Calculated properties

## Cu4HgSn [C2/m]
r²SCAN results
volume: 15.0 Å³ per atom

## TiRuAl2 [F-43m], ε_biax = +2.25% in the (111) plane
MVS results
mean electron mass: 0.45 electron masses

## Mg2NiLi [Fm-3m]
HSE results
bulk modulus: 55 GPa

## MnFe2MgN [P4/mmm]
SOGGA results
computed band gap: 0.00 eV

## SrSb4O6Br2 [I4/mmm], ε_biax = +1.5% in the (001) plane
HSE06+D3 results
lattice constant a: 3.837 Å
lattice constant c: 31.84 Å
density: 5.885 g/cm³
mean distance to the nearest neighbour: 2.337 Å
shortest distance from Br to its first shell of neighbours: 3.105 Å
longest distance from Br to its first shell of neighbours: 4.076 Å

## C22H12N2O2S [P-1], 1.5 GPa
r²SCAN+D3(BJ) results
remark: doubtful
hole mass (harmonic mean over directions): 4.971 m_e

## RuWPtAl [F-43m]
PET-OMat-S (machine-learned potential) results
elastic constant C11: 185.3 GPa
elastic constant C12: 253.5 GPa
elastic constant C44: 84.01 GPa

## RhCo6Pt [P-6m2]
MACE-MPA-0 (machine-learned potential) results
bulk modulus: 216 GPa